At the GGA-PBEsol level, CdMnSe2 [C2/m] shows a shortest distance from Se to its first shell of neighbours of 2.670 Å and a longest distance from Se to its first shell of neighbours of 2.829 Å.

According to PBE+D3(BJ), TaSnSe4 [P2/m] has a shortest distance from Se to its first shell of neighbours of 2.585 Å and a longest distance from Se to its first shell of neighbours of 2.798 Å.

According to PBE+D3(BJ), ordered W0.5Mo0.5Se2 [C2/m] has a shortest distance from Se to its first shell of neighbours of 2.530 Å and a longest distance from Se to its first shell of neighbours of 2.534 Å.

At the PBE+D3(BJ) level, NbMo3S3Se2Te3 [Pm] shows a shortest distance from Se to its first shell of neighbours of 2.521 Å and a longest distance from Se to its first shell of neighbours of 2.542 Å.

At the GGA-PBEsol level, beta-gallium sesquiselenide [Cc] shows a shortest distance from Se to its first shell of neighbours of 2.356 Å and a longest distance from Se to its first shell of neighbours of 2.472 Å.

At the PBE+D3(BJ) level, HfPtS2Se2 [Pm] shows a shortest distance from Se to its first shell of neighbours of 2.527 Å and a longest distance from Se to its first shell of neighbours of 2.720 Å.

According to r²SCAN+D3(BJ), ZrSe3 [P21/m] has a shortest distance from Se to its first shell of neighbours of 2.347 Å and a longest distance from Se to its first shell of neighbours of 2.883 Å.

At the rev-vdW-DF2 level, Ge4SSe3 [Pm] shows a shortest distance from Se to its first shell of neighbours of 2.576 Å and a longest distance from Se to its first shell of neighbours of 2.603 Å.

According to DFT-LDA, Fe3Ni3Se8 [C2/m] has a shortest distance from Se to its first shell of neighbours of 2.293 Å and a longest distance from Se to its first shell of neighbours of 2.468 Å.

According to GGA-PBE, Cd2Hg2S2TeSe [Pm] has a shortest distance from Se to its first shell of neighbours of 2.687 Å and a longest distance from Se to its first shell of neighbours of 2.731 Å.

According to GGA-PBE, GaAlSe3 [C2/m] has a shortest distance from Se to its first shell of neighbours of 2.404 Å and a longest distance from Se to its first shell of neighbours of 2.650 Å.

At the r²SCAN level, ordered GeSe0.25Te0.75 [C2/m] shows a shortest distance from Se to its first shell of neighbours of 2.865 Å and a longest distance from Se to its first shell of neighbours of 2.877 Å.

According to GGA-PBEsol, ordered MgS0.25Se0.75 [Pm] has a shortest distance from Se to its first shell of neighbours of 2.551 Å and a longest distance from Se to its first shell of neighbours of 2.583 Å.

At the PBE+D3(BJ) level, SnSSe [C2/m] shows a shortest distance from Se to its first shell of neighbours of 2.716 Å and a longest distance from Se to its first shell of neighbours of 2.719 Å.

At the PBE+D3(BJ) level, HfZrS2Se2 [Cm] shows a shortest distance from Se to its first shell of neighbours of 2.670 Å and a longest distance from Se to its first shell of neighbours of 2.691 Å.

According to GGA-PBEsol, In6Se7 [P21/m] has a shortest distance from Se to its first shell of neighbours of 2.655 Å and a longest distance from Se to its first shell of neighbours of 3.103 Å.

At the PBE+D3(BJ) level, Mo4SSe5Te2 [Pm] shows a shortest distance from Se to its first shell of neighbours of 2.528 Å and a longest distance from Se to its first shell of neighbours of 2.537 Å.

At the GGA-PBE level, Pb6S3SeTe2 [C2/m] shows a shortest distance from Se to its first shell of neighbours of 3.129 Å and a longest distance from Se to its first shell of neighbours of 3.133 Å.

According to r²SCAN, InGaAl2Se6 [Cm] has a shortest distance from Se to its first shell of neighbours of 2.341 Å and a longest distance from Se to its first shell of neighbours of 2.656 Å.

According to GGA-PBEsol, Pb6SSe3Te2 [Pm] has a shortest distance from Se to its first shell of neighbours of 3.042 Å and a longest distance from Se to its first shell of neighbours of 3.094 Å.